## ZrIn2Cl6 in P-31m
SCAN0 results
calculated bandgap energy: 3.96 eV